clean (0001) surface of ruthenium, reaction CoCp2 → Co(C5H5)* + C5H5* (CoCp2 = bis(cyclopentadienyl)cobalt) at a full inhibitor layer of acetic acid (bound by AcOH → C2H3O2* + ½ H2; 7.6 per nm²), surface cell area 1.57 nm², p = 10 Pa by transition-state theory on r²SCAN+rVV10 (remark: not checked against measurements; an inhibitor lifts off the surface, over an unknown barrier; from a constrained structure, not a true saddle; includes a rearrangement of the surface; the final products' energy is unknown; the inhibitors move aside, over an unknown barrier; with estimated vibrations) => log10 of the net rate per site in s⁻¹, ignoring competing reactions (150 °C) -55.0, log10 of the net rate per site in s⁻¹, ignoring competing reactions (250 °C) -44.8, log10 of the net rate per site in s⁻¹, ignoring competing reactions (350 °C) -37.7